Computed values

the ionization of [TiO(H3SiO4)2(H2O)3] in water to its conjugate base [Ti(H3SiO4)2(OH)3(H2O)]⁻ and H⁺ (ligand, in any protonation state: silicate) was studied in r2SCAN-D4/SMD//B3LYP-D4 with no outer waters and a literature proton hydration energy (remark: the same calculation in ωB97M-V/SMD missed its lab check; the method's mean absolute error on like measurements is 4.0 log units), where its negative base-10 logarithm of the acid dissociation constant at 25 °C equals 4.1.
the aqueous equilibrium [Ce(NO3)(H2O)8]³⁺ ⇌ [Ce(NO3)(OH)(H2O)6]²⁺ + H2O + H⁺ (ligand, in any protonation state: nitrate) was studied in ωB97M-V/C-PCM//B3LYP-D4 with no outer waters and a literature proton hydration energy (remark: the same calculation in ωB97M-V/SMD missed its lab check), where its negative base-10 logarithm of the acid dissociation constant at 25 °C equals -23.1.
the aqueous equilibrium [Ba(OH)(H2O)7]⁺ ⇌ [Ba(OH)2(H2O)6] + H⁺ was studied in ωB97M-V/SMD//B3LYP-D4 with 12 explicit outer waters (remark: this method missed its lab check; the method's mean absolute error on like measurements is 1.6 log units), where its negative base-10 logarithm of the acid dissociation constant at 25 °C equals 15.5 and its standard free energy of reaction (ΔG°_r, 25 °C) equals 88.7 kJ/mol.
[Co(C5H7O2)(H2O)4]²⁺(aq) ⇌ [Co(C5H7O2)(OH)(H2O)3]⁺(aq) + H⁺(aq) (ligand, in any protonation state: acetylacetonate) was studied in ωB97M-V/SMD//B3LYP-D4 with 12 explicit outer waters (remark: this method missed its lab check; the method's mean absolute error on like measurements is 1.6 log units), where its negative base-10 logarithm of the acid dissociation constant at 25 °C equals 6.4 and its standard free energy of reaction (ΔG°_r, 25 °C) equals 36.6 kJ/mol.
Within PBE0-D3(BJ)/SMD//B3LYP-D4 with no outer waters and a literature proton hydration energy, [Pt(C2H3N3)(H2O)3]²⁺(aq) ⇌ [Pt(C2H3N3)(OH)(H2O)2]⁺(aq) + H⁺(aq) (ligand, in any protonation state: 1,2,4-triazole) (remark: the same calculation in ωB97M-V/SMD missed its lab check; the method's mean absolute error on like measurements is 4.1 log units) is found to have a negative base-10 logarithm of the acid dissociation constant at 25 °C of 0.0.
Within r2SCAN-D4/SMD//B3LYP-D4 with no outer waters and a literature proton hydration energy, [Au(C2H4O2)(OH)(H2O)2]²⁺(aq) ⇌ [Au(C2H3O2)(OH)(H2O)2]⁺(aq) + H⁺(aq) (ligand, in any protonation state: acetate) (remark: the same calculation in ωB97M-V/SMD missed its lab check; the method's mean absolute error on like measurements is 4.0 log units) is found to have a negative base-10 logarithm of the acid dissociation constant at 25 °C of -10.9.
[In(C2H3N3)2(H2O)4]³⁺(aq) ⇌ [In(C2H3N3)2(OH)(H2O)3]²⁺(aq) + H⁺(aq) (ligand, in any protonation state: 1,2,4-triazole) was studied in ωB97M-V/SMD//B3LYP-D4 with 12 explicit outer waters (remark: this method missed its lab check; the method's mean absolute error on like measurements is 1.6 log units), where its negative base-10 logarithm of the acid dissociation constant at 25 °C equals 3.8 and its standard free energy of reaction (ΔG°_r, 25 °C) equals 21.7 kJ/mol.
Within LC-ωPBE-D3(BJ)/SMD//B3LYP-D4 with no outer waters and a literature proton hydration energy, the acid dissociation [Hf(C6H4O2)(H2O)6]²⁺ ⇌ [Hf(C6H4O2)(OH)(H2O)4]⁺ + H2O + H⁺ in water (ligand, in any protonation state: catecholate) (remark: the same calculation in ωB97M-V/SMD missed its lab check; the method's mean absolute error on like measurements is 4.1 log units) is found to have a negative base-10 logarithm of the acid dissociation constant at 25 °C of -2.6.
Within ωB97M-V/SMD//B3LYP-D4 with 12 explicit outer waters, [Sc(NO3)(H2O)5]²⁺(aq) ⇌ [Sc(NO3)(OH)(H2O)4]⁺(aq) + H⁺(aq) (ligand, in any protonation state: nitrate) (remark: this method missed its lab check; the method's mean absolute error on like measurements is 1.6 log units; a species may have a lower form) is found to have a negative base-10 logarithm of the acid dissociation constant at 25 °C of 5.2 and a standard free energy of reaction (ΔG°_r, 25 °C) of 29.9 kJ/mol.
Within ωB97M-V/SMD//B3LYP-D4 with 12 explicit outer waters plus a DLPNO-CCSD(T) correction found without them, the aqueous equilibrium [Cd(H3SiO4)(H2O)5]⁺ ⇌ [Cd(H3SiO4)(OH)(H2O)4] + H⁺ (ligand, in any protonation state: silicate) (remark: the same calculation in ωB97M-V/SMD missed its lab check; the method's mean absolute error on like measurements is 1.9 log units) is found to have a negative base-10 logarithm of the acid dissociation constant at 25 °C of 9.9.
the loss of H⁺ from [Ta(HPO4)(OH)4(H2O)]⁻ to give [TaO(HPO4)(OH)3(H2O)]²⁻ in aqueous solution (ligand, in any protonation state: phosphate) was studied in ωB97M-V/SMD//B3LYP-D4 with 12 explicit outer waters (remark: this method missed its lab check; the method's mean absolute error on like measurements is 1.6 log units), where its negative base-10 logarithm of the acid dissociation constant at 25 °C equals 2.4 and its standard free energy of reaction (ΔG°_r, 25 °C) equals 13.9 kJ/mol.
Within ωB97M-V/C-PCM//B3LYP-D4 with no outer waters and a literature proton hydration energy, the acid dissociation [Fe(C2H7NO)(H2O)4]²⁺ ⇌ [Fe(C2H7NO)(OH)(H2O)2]⁺ + H2O + H⁺ in water (ligand, in any protonation state: ethanolamine) (remark: the same calculation in ωB97M-V/SMD missed its lab check) is found to have a negative base-10 logarithm of the acid dissociation constant at 25 °C of 6.6.
the aqueous equilibrium [Ag(C2H3O2)(H2O)2] ⇌ [Ag(C2H3O2)(OH)]⁻ + H2O + H⁺ (ligand, in any protonation state: acetate) was studied in ωB97M-V/C-PCM//B3LYP-D4 with no outer waters and a literature proton hydration energy (remark: the same calculation in ωB97M-V/SMD missed its lab check), where its negative base-10 logarithm of the acid dissociation constant at 25 °C equals 10.8.
[Pt(C3H4N2)(H2O)3]²⁺(aq) ⇌ [Pt(C3H4N2)(OH)(H2O)2]⁺(aq) + H⁺(aq) (ligand, in any protonation state: pyrazole) was studied in ωB97M-V/SMD//B3LYP-D4 with no outer waters and a literature proton hydration energy (remark: this method missed its lab check; the method's mean absolute error on like measurements is 4.1 log units), where its negative base-10 logarithm of the acid dissociation constant at 25 °C equals -2.7 and its standard free energy of reaction (ΔG°_r, 25 °C) equals -15.5 kJ/mol.
the aqueous equilibrium [Ru(C2O4)2(H2O)2]⁻ ⇌ [Ru(C2O4)2(OH)(H2O)]²⁻ + H⁺ (ligand, in any protonation state: oxalate) was studied in LC-ωPBE-D3(BJ)/SMD//B3LYP-D4 with no outer waters and a literature proton hydration energy (remark: the same calculation in ωB97M-V/SMD missed its lab check; the method's mean absolute error on like measurements is 4.1 log units), where its negative base-10 logarithm of the acid dissociation constant at 25 °C equals 6.2.
the ionization of [Pt(C2O4)(H2O)2] in water to its conjugate base [Pt(C2O4)(OH)(H2O)]⁻ and H⁺ (ligand, in any protonation state: oxalate) was studied in ωB97M-V/SMD//B3LYP-D4 with 12 explicit outer waters (remark: this method missed its lab check; the method's mean absolute error on like measurements is 1.6 log units), where its negative base-10 logarithm of the acid dissociation constant at 25 °C equals 4.8 and its standard free energy of reaction (ΔG°_r, 25 °C) equals 27.1 kJ/mol.
Within r2SCAN-D4/SMD//B3LYP-D4 with no outer waters and a literature proton hydration energy, the aqueous equilibrium [Zr(H3SiO4)(OH)(H2O)6]²⁺ ⇌ [Zr(H3SiO4)(OH)2(H2O)3]⁺ + 2 H2O + H⁺ (ligand, in any protonation state: silicate) (remark: the same calculation in ωB97M-V/SMD missed its lab check; the method's mean absolute error on like measurements is 4.0 log units) is found to have a negative base-10 logarithm of the acid dissociation constant at 25 °C of -5.0.
Within r2SCAN-D4/SMD//B3LYP-D4 with 12 explicit outer waters, [Cd(C2H4NO2)(H2O)4]⁺(aq) = [Cd(C2H4NO2)(OH)(H2O)3](aq) + H⁺(aq) (ligand, in any protonation state: glycinate) (remark: the same calculation in ωB97M-V/SMD missed its lab check; the method's mean absolute error on like measurements is 2.6 log units) is found to have a negative base-10 logarithm of the acid dissociation constant at 25 °C of 9.2.
the acid dissociation [B(H2PO4)(OH)2(H2O)] ⇌ [B(HPO4)(OH)2]⁻ + H2O + H⁺ in aqueous solution (ligand, in any protonation state: phosphate) was studied in ωB97M-V/SMD//B3LYP-D4 with 12 explicit outer waters (remark: this method missed its lab check; the method's mean absolute error on like measurements is 1.6 log units), where its negative base-10 logarithm of the acid dissociation constant at 25 °C equals 0.8 and its standard free energy of reaction (ΔG°_r, 25 °C) equals 4.4 kJ/mol.
Within DLPNO-CCSD(T)/CBS//B3LYP-D4 plus ωB97M-V/SMD solvation with no outer waters and a literature proton hydration energy, the aqueous equilibrium [Bi(C2H8NO)(OH)(H2O)5]³⁺ ⇌ [Bi(C2H7NO)(OH)(H2O)3]²⁺ + 2 H2O + H⁺ (ligand, in any protonation state: ethanolamine) (remark: the same calculation in ωB97M-V/SMD missed its lab check; the method's mean absolute error on like measurements is 4.4 log units) is found to have a negative base-10 logarithm of the acid dissociation constant at 25 °C of -5.0.
Within ωB97M-V/SMD//B3LYP-D4 with 12 explicit outer waters, the ionization of [Pb(C4H4O6)(H2O)2] in water to its conjugate base [Pb(C4H3O6)(H2O)2]⁻ and H⁺ (ligand, in any protonation state: L-tartrate) (remark: this method missed its lab check; the method's mean absolute error on like measurements is 1.6 log units) is found to have a negative base-10 logarithm of the acid dissociation constant at 25 °C of 4.7 and a standard free energy of reaction (ΔG°_r, 25 °C) of 27.0 kJ/mol.
[Al(C2H4NO2)(H2O)4]²⁺(aq) ⇌ [Al(C2H4NO2)(OH)(H2O)3]⁺(aq) + H⁺(aq) (ligand, in any protonation state: glycinate) was studied in ωB97M-V/SMD//B3LYP-D4 with 12 explicit outer waters (remark: this method missed its lab check; the method's mean absolute error on like measurements is 1.6 log units), where its negative base-10 logarithm of the acid dissociation constant at 25 °C equals 3.3 and its standard free energy of reaction (ΔG°_r, 25 °C) equals 19.0 kJ/mol.
the dissociation of [Mn(C4H5O6)(H2O)4]⁺ into [Mn(C4H4O6)(H2O)3], H2O and H⁺ in water (ligand, in any protonation state: L-tartrate) was studied in ωB97M-V/SMD//B3LYP-D4 with 12 explicit outer waters (remark: this method missed its lab check; the method's mean absolute error on like measurements is 1.6 log units), where its negative base-10 logarithm of the acid dissociation constant at 25 °C equals 5.6 and its standard free energy of reaction (ΔG°_r, 25 °C) equals 31.8 kJ/mol.
the acid dissociation [Au(C2H5NO2)(OH)(H2O)2]²⁺ ⇌ [Au(C2H4NO2)(OH)(H2O)]⁺ + H2O + H⁺ in water (ligand, in any protonation state: glycinate) was studied in ωB97M-V/SMD//B3LYP-D4 with 12 explicit outer waters plus a DLPNO-CCSD(T) correction found without them (remark: the same calculation in ωB97M-V/SMD missed its lab check; the method's mean absolute error on like measurements is 1.9 log units; a structure keeps a stray imaginary mode), where its negative base-10 logarithm of the acid dissociation constant at 25 °C equals -5.0.
the dissociation of [Hg(NO3)(H2O)5]⁺ into [Hg(NO3)(OH)(H2O)3], H2O and H⁺ in water (ligand, in any protonation state: nitrate) was studied in PBE0-D3(BJ)/SMD//B3LYP-D4 with 12 explicit outer waters (remark: the same calculation in ωB97M-V/SMD missed its lab check; the method's mean absolute error on like measurements is 2.2 log units), where its negative base-10 logarithm of the acid dissociation constant at 25 °C equals 4.4.
the dissociation of [Ag(C2H8N2)(H2O)2]⁺ into [Ag(C2H8N2)(OH)], H2O and H⁺ in water (ligand, in any protonation state: ethylenediamine) was studied in PBE0-D3(BJ)/SMD//B3LYP-D4 with no outer waters and a literature proton hydration energy (remark: the same calculation in ωB97M-V/SMD missed its lab check; the method's mean absolute error on like measurements is 4.1 log units), where its negative base-10 logarithm of the acid dissociation constant at 25 °C equals 13.1.
Within PBE0-D3(BJ)/SMD//B3LYP-D4 with 12 explicit outer waters, the ionization of [Sn(C6H4O2)(OH)2(H2O)2] in water to its conjugate base [Sn(C6H4O2)(OH)3(H2O)]⁻ and H⁺ (ligand, in any protonation state: catecholate) (remark: the same calculation in ωB97M-V/SMD missed its lab check; the method's mean absolute error on like measurements is 2.2 log units) is found to have a negative base-10 logarithm of the acid dissociation constant at 25 °C of 3.9.
Within ωB97M-V/SMD//B3LYP-D4 with 12 explicit outer waters, the dissociation of [Sr(C2H7O7P2)(H2O)6]⁺ into [Sr(C2H6O7P2)(H2O)5], H2O and H⁺ in water (ligand, in any protonation state: 1-hydroxyethane-1,1-diphosphonate) (remark: this method missed its lab check; the method's mean absolute error on like measurements is 1.6 log units) is found to have a negative base-10 logarithm of the acid dissociation constant at 25 °C of 2.1 and a standard free energy of reaction (ΔG°_r, 25 °C) of 12.2 kJ/mol.
Within PBE0-D3(BJ)/SMD//B3LYP-D4 with no outer waters and a literature proton hydration energy, the aqueous reaction [Ce(SO4)(H2O)7]2+ + H2O ⇄ [Ce(SO4)(OH)(H2O)7]+ + H+ (ligand, in any protonation state: sulfate) (remark: the same calculation in ωB97M-V/SMD missed its lab check; the method's mean absolute error on like measurements is 4.1 log units) is found to have a negative base-10 logarithm of the acid dissociation constant at 25 °C of -1.3.
Within PBE0-D3(BJ)/SMD//B3LYP-D4 with no outer waters and a literature proton hydration energy, the aqueous equilibrium [Ce(C2O4)(H2O)7]⁺ ⇌ [Ce(C2O4)(OH)(H2O)4] + 2 H2O + H⁺ (ligand, in any protonation state: oxalate) (remark: the same calculation in ωB97M-V/SMD missed its lab check; the method's mean absolute error on like measurements is 4.1 log units; a structure keeps a stray imaginary mode) is found to have a negative base-10 logarithm of the acid dissociation constant at 25 °C of 8.9.
the aqueous equilibrium [Mn(C6H5N3)(H2O)5]²⁺ ⇌ [Mn(C6H4N3)(H2O)5]⁺ + H⁺ (ligand, in any protonation state: benzotriazole) was studied in ωB97M-V/SMD//B3LYP-D4 with 12 explicit outer waters (remark: this method missed its lab check; the method's mean absolute error on like measurements is 1.6 log units), where its negative base-10 logarithm of the acid dissociation constant at 25 °C equals 7.1 and its standard free energy of reaction (ΔG°_r, 25 °C) equals 40.3 kJ/mol.
Within r2SCAN-D4/SMD//B3LYP-D4 with no outer waters and a literature proton hydration energy, [Cr(C6H5O2)(H2O)4]²⁺(aq) ⇌ [Cr(C6H4O2)(H2O)4]⁺(aq) + H⁺(aq) (ligand, in any protonation state: catecholate) (remark: the same calculation in ωB97M-V/SMD missed its lab check; the method's mean absolute error on like measurements is 4.0 log units) is found to have a negative base-10 logarithm of the acid dissociation constant at 25 °C of -7.0.